With DFT-PBEsol, we obtain for the point defect Pt(i) in wurtzite aluminum nitride (zero net charge) a distance between Pt and its 2nd closest neighboring Al atom of 2.31 Å and a k_stretch(Pt–Al) for the 2nd closest Al atom to Pt of 11.1 eV/Å².